Simulation summary

formula	space group	system	theory	remark	result
titanium (Ti)	#194	interstitial hydrogen (H<sub>i</sub>) diffusion, no tunneling, in the fastest direction, nearly isotropic	PBEsol + harmonic transition-state theory on rescaled r²SCAN geometries and vibrations	the same calculation in r2SCAN missed its lab check on activation energies	log₁₀ D (D in m²/s) at 100 °C -13.9; log₁₀ D (D in m²/s) at 400 °C -10.4; log₁₀ D (D in m²/s) at 800 °C -8.8; apparent activation energy of the diffusion coefficient at 400 °C 0.58 eV; log₁₀[D₀/(m² s⁻¹)] at 400 °C -6.0
OsAl	Pm-3m	Cl migration by the interstitial mechanism	RPBE + harmonic transition-state theory on rescaled r²SCAN geometries and vibrations	not checked against measurements; the small cell strains the saddle, raising its energy; the barrier differs much at the rougher settings that chose the path; most of the impurity would be trapped at vacancies, so a measured diffusivity would be lower	log₁₀ D (D in m²/s) at 100 °C -16.9; log₁₀ D (D in m²/s) at 400 °C -12.2; log₁₀ D (D in m²/s) at 800 °C -10.0; apparent activation energy of the diffusion coefficient at 400 °C 0.78 eV; log₁₀[D₀/(m² s⁻¹)] at 400 °C -6.4
CuAl2	I4/mcm	I migration by the interstitial mechanism, on the way I takes a site of Al and pushes that atom out, in the slowest direction, within the (001) plane	r²SCAN + harmonic transition-state theory	not checked against measurements; the small cell strains the interstitial, raising its energy; the small cell strains the saddle, raising its energy; the whole cell distorts at a saddle, so it may depend much on the cell's size; one saddle of the network is mostly a move of host atoms, with an assumed prefactor; most of the impurity would be trapped at vacancies, so a measured diffusivity would be lower	log₁₀ D (D in m²/s) at 100 °C -26.6; log₁₀ D (D in m²/s) at 400 °C -17.7; log₁₀ D (D in m²/s) at 800 °C -13.6; apparent activation energy of the diffusion coefficient at 400 °C 1.47 eV; log₁₀[D₀/(m² s⁻¹)] at 400 °C -6.8
platinum (Pt)	#225	interstitial hydrogen (H<sub>i</sub>) diffusion, no tunneling	r²SCAN+rVV10 + harmonic transition-state theory on rescaled r²SCAN geometries and vibrations	the same calculation in r2SCAN missed its lab check on activation energies; run without spin, though r2SCAN would give the crystal moments; rough, as the barrier is comparable to kT	log₁₀ D (D in m²/s) at 100 °C -8.1; log₁₀ D (D in m²/s) at 400 °C -7.6; log₁₀ D (D in m²/s) at 800 °C -7.4; apparent activation energy of the diffusion coefficient at 400 °C 0.07 eV; log₁₀[D₀/(m² s⁻¹)] at 400 °C -7.1
titanium trialuminide (TiAl<sub>3</sub>)	#139	interstitial nitrogen (N<sub>i</sub>) diffusion, in the slowest direction, along [001]	RPBE + harmonic transition-state theory on rescaled r²SCAN geometries and vibrations	not checked against measurements	log₁₀ D (D in m²/s) at 100 °C -27.1; log₁₀ D (D in m²/s) at 400 °C -17.2; log₁₀ D (D in m²/s) at 800 °C -12.6; apparent activation energy of the diffusion coefficient at 400 °C 1.64 eV; log₁₀[D₀/(m² s⁻¹)] at 400 °C -4.9
an extra F atom in amorphous Mo2C	-	mean over cells, no tunneling	RPBE + harmonic transition-state theory on rescaled r²SCAN geometries and vibrations	not checked against measurements; a most stable site has a host atom moved to another place, and a lower one may have been missed; an unconverged hop may be higher; a site's energy may be too low, if the glass itself settled; for H in metallic glasses such barriers are mostly above the measured ones; a learned potential made the glass; may be off by several orders of magnitude	log₁₀(D/m² s⁻¹) at 25 °C -42.0; log₁₀(D/m² s⁻¹) at 100 °C -35.0; log₁₀(D/m² s⁻¹) at 400 °C -22.5
molybdenum (Mo)	#229	interstitial nitrogen (N<sub>i</sub>) diffusion	r²SCAN + harmonic transition-state theory	this method missed its lab check on diffusivities	log₁₀ D (D in m²/s) at 100 °C -18.0; log₁₀ D (D in m²/s) at 400 °C -13.0; log₁₀ D (D in m²/s) at 800 °C -10.8; apparent activation energy of the diffusion coefficient at 400 °C 0.82 eV; log₁₀[D₀/(m² s⁻¹)] at 400 °C -6.9
an extra N atom in amorphous TiSi	-	mean over cells, no tunneling	r²SCAN + harmonic transition-state theory	not checked against measurements; a site's energy may be too low, if the glass itself settled; mostly host atoms move at a saddle, so the prefactor is poor; for H in metallic glasses such barriers are mostly above the measured ones; a learned potential made the glass; may be off by several orders of magnitude	log₁₀(D/m² s⁻¹) at 25 °C -46.4; log₁₀(D/m² s⁻¹) at 100 °C -38.4; log₁₀(D/m² s⁻¹) at 400 °C -24.3
nickel (Ni)	#225	interstitial oxygen (O<sub>i</sub>) diffusion, ferromagnetic	PBEsol + harmonic transition-state theory on rescaled RPBE geometries and vibrations	the same calculation in RPBE missed its lab check on diffusivities	log₁₀ D (D in m²/s) at 100 °C -17.3; log₁₀ D (D in m²/s) at 400 °C -12.4; log₁₀ D (D in m²/s) at 800 °C -10.2; apparent activation energy of the diffusion coefficient at 400 °C 0.81 eV; log₁₀[D₀/(m² s⁻¹)] at 400 °C -6.4
tantalum nitride (TaN)	#187	interstitial fluorine (F<sub>i</sub>) diffusion, in the fastest direction, along [001]	PBEsol + harmonic transition-state theory on rescaled r²SCAN geometries and vibrations	not checked against measurements; a lower path may have been missed	log₁₀ D (D in m²/s) at 100 °C -49.5; log₁₀ D (D in m²/s) at 400 °C -30.1; log₁₀ D (D in m²/s) at 800 °C -21.1; apparent activation energy of the diffusion coefficient at 400 °C 3.23 eV; log₁₀[D₀/(m² s⁻¹)] at 400 °C -5.9
ruthenium aluminide (RuAl)	#221	interstitial argon (Ar<sub>i</sub>) diffusion	r²SCAN+rVV10 + harmonic transition-state theory on rescaled r²SCAN geometries and vibrations	not checked against measurements; the small cell strains the interstitial, raising its energy; the small cell strains the saddle, raising its energy; the barrier differs much at the rougher settings that chose the path; rough, as the barrier is comparable to kT; most of the impurity would be trapped at vacancies, so a measured diffusivity would be lower	log₁₀ D (D in m²/s) at 100 °C -8.4; log₁₀ D (D in m²/s) at 400 °C -7.9; log₁₀ D (D in m²/s) at 800 °C -7.7; apparent activation energy of the diffusion coefficient at 400 °C 0.09 eV; log₁₀[D₀/(m² s⁻¹)] at 400 °C -7.3
copper (Cu)	#225	interstitial nitrogen (N<sub>i</sub>) diffusion	PBEsol + harmonic transition-state theory on rescaled r²SCAN geometries and vibrations	the same calculation in r2SCAN missed its lab check on diffusivities	log₁₀ D (D in m²/s) at 100 °C -20.9; log₁₀ D (D in m²/s) at 400 °C -14.0; log₁₀ D (D in m²/s) at 800 °C -10.9; apparent activation energy of the diffusion coefficient at 400 °C 1.14 eV; log₁₀[D₀/(m² s⁻¹)] at 400 °C -5.5